| Formula | Symmetry | Case | Method | Remark | Result | measured |
|---|---|---|---|---|---|---|
| ordered In₀.₅Al₀.₅As₀.₂₅Sb₀.₇₅ | Pm, #6 | Al_In⁰ defect (site 4 of 4), 32-atom supercell, elemental reference states | PBE+D3(BJ) | doubtful: it includes the strain energy of another functional's geometry | formation energy -0.17 eV | - |
| Cu3Al | P4/mmm | neutral Cu-on-Al antisite, 32-atom cell, Cu-rich | DFT (PBEsol) | doubtful | formation energy -0.01 eV | - |
| GaBi (gallium bismide) | - | (110)-oriented film, roughly 13 angstroms thick | rVV10 | doubtful | density of states within about 0.2 eV of the Fermi level 0.060 states/eV per atom | - |
| CdHg2Zn3Se3Te3 | P31m | - | r2SCAN meta-GGA | - | highest zone-centre vibration of the computed cell 190.7 cm⁻¹; energy of mixing from HgZnSeTe and CdZnSeTe in the P3m1 structure 0.323 meV/atom | - |
| SSeZr | P3m1, #156 | - | PBE+D3(BJ) | - | lattice constant a 3.681 Å; lattice constant c 5.868 Å; density 4.878 g/cm³; mean distance to the nearest neighbour 2.595 Å; mean spacing of the layers 5.867 Å | - |
| ordered In₀.₇₅Ga₀.₂₅As | R3m, #160 | Te_As defect (site 4 of 4), substituted fraction x = 1/16 | r2SCAN meta-GGA | doubtful | substitution energy 0.58 eV | - |
| SiC (carborundum) | P6₃mc, #186 | B_C defect (site 1 of 2), 25% B doping, +4.5% biaxial strain in the (0001) plane | revPBE | - | calculated widest gap near the Fermi level 0.277 eV; calculated gap between filled and empty levels 0.000 eV | undoped SiC (4H, P63mc): band gap = 3.26 eV (300 K) |
| Ga5P2As3 | R3m | (11-20) surface, 8.0 Å film | DFT-LDA | - | electron affinity 4.12 eV | - |
| rhombohedral vanadium trioxide | - | (0001) facet, 7.1 Å thin film | DFT (PBEsol) | doubtful | mean distance to the nearest neighbour 1.851 Å; distance between the film's outermost nuclei 5.773 Å; shortest distance between two atoms 1.741 Å | - |
| ordered W₀.₂₅Mo₀.₇₅N | P6̄m2, #187 | Vac_Mo⁰ defect (site 2 of 2), 32 atoms/cell | DFT (PBE) | - | density of states within about 0.4 eV of the Fermi level 0.401 states/eV per atom | - |
| AgGeLi₂ | R3̄m, #166 | (0001) facet, 14.4 Å thin film | r2SCAN meta-GGA | - | calculated band gap 0.00 eV | - |
| FeHfNiO₆Ti | R3, #146 | - | DFT (PBEsol) | - | calculated band gap 0.00 eV | - |
| BeCl₂ (beryllium dichloride) | P3̄m1, #164 | ultrathin sheet, number of layers: 1 | DFT-LDA | - | ionization energy 7.79 eV | - |
| In2SeS | - | neutral In vacancy (next to 1 In and 3 S) in a sheet, 36-atom cell | DFT (PBE) | - | height between the outermost atoms 5.320 Å; mean outward shift of the defect site's first shell of neighbours 0.122 Å; largest shift of a host atom 0.977 Å | - |
| ordered CaCl₁.₅Br₀.₅ | P6̄m2, #187 | (112̄0) facet, 7.1 Å thin film | DFT (PBEsol) | - | calculated smallest direct gap 4.248 eV | - |
| Si₂N₂O (disilicon dinitride oxide) | - | (010)-oriented film, ≈8 Å thick, N → As substitution at the outermost N sites | PBE+D3 | - | electron affinity 4.04 eV | - |
| LiAg2 | P-3m1 | - | PET-OMAD-S (machine-learned potential) | - | elastic constant C44 23.13 GPa; Poisson's ratio (Hill average) 0.310; longitudinal speed of sound in a polycrystal 3.748 km/s; transverse speed of sound in a polycrystal 1.965 km/s; elastic Debye temperature 259.6 K | - |
| AlMo₆Pt | Pm3̄, #200 | Vac_Mo⁰ defect, 32 atoms/cell | DFT (PBEsol) | - | mean outward shift of the defect site's first shell of neighbours -0.016 Å; largest shift of a host atom 0.145 Å | - |
| Al₂CoNi | P2₁, #4 | - | DFT (PBE) | - | density of states within about 0.2 eV of the Fermi level 0.765 states/eV per atom | - |
| ordered Mg₀.₅Zn₀.₅Te | R3m, #160 | (112̄0) facet, 6.6 Å thin film | HSEsol | - | calculated smallest direct gap 2.748 eV | - |
| V₃S₄ (trivanadium tetrasulfide) | P6₃/m, #176 | (0001) facet, 6.4 Å thin film | DFT (PBEsol) | - | surface energy 1.08 J/m2 | - |
| HfZrSn2O8 | P222 | - | DFT (PBE) | - | mean electron effective mass 0.44 m_e | - |
| Cu₂NiSn | Cmcm, #63 | (0 0 1) facet, 8.7 Å thin film | r2SCAN meta-GGA | doubtful | density of states within about 0.2 eV of the Fermi level 0.430 states/eV per atom | - |
| ordered In₀.₅Al₀.₅P₀.₅Sb₀.₃₇₅As₀.₁₂₅ | R3m, #160 | Mg_In defect (next to 3 P and 1 Sb), substituted fraction x = 1/8 | r2SCAN meta-GGA | doubtful: it includes the strain energy of another functional's geometry | substitution energy 0.08 eV | - |
| Th2Al | I4/mcm | - | r2SCAN+SOC | - | density of states within about 0.2 eV of the Fermi level 0.918 states/eV per atom | - |
| As₂S₉SbTl₉ | P3m1, #156 | - | MACE-MPA-0 (machine-learned potential) | - | energy of mixing from Tl3AsS3 and Tl3SbS3 in the R3m structure 2.969 meV/atom | - |
| C₅Si₄Ta | P3m1, #156 | Si_Ta⁰ defect, 40 atoms/cell | DFT (PBE) | - | density of states within about 0.4 eV of the Fermi level 0.140 states/eV per atom | - |
| CrB-type VB | Cmcm | (001) surface, 8.9 Å film | DFT (PBE) | - | density of states within about 0.2 eV of the Fermi level 0.459 states/eV per atom | - |
| Cl₅Li₂Lu | I4/m, #87 | (1 0 0) facet, 8.1 Å thin film | RPBE | - | calculated smallest direct gap 3.571 eV | - |
| 2H-WTe2 | P63/mmc | sheet, 1 layer | DFT-LDA | - | hole mass (harmonic mean over directions) 0.426 m_e | - |
| Cd₆SeTe₅ | P31m, #157 | (101̄0) facet, 20.8 Å thin film | SCAN | - | electron affinity 4.33 eV | - |
| InN₇Sc₅Y | Cm, #8 | - | DFT (PBEsol) | - | energy of mixing from Y2Sc5N7 and In2Sc5N7 in the C2/m structure 2.602 meV/atom; hole mass (harmonic mean over directions) 0.464 m_e | - |